DFT results

Crystal	Space group	Functional	Volume per atom [Å³/atom]
ZnPbS2	Pmmn	DFT (LDA)	20.4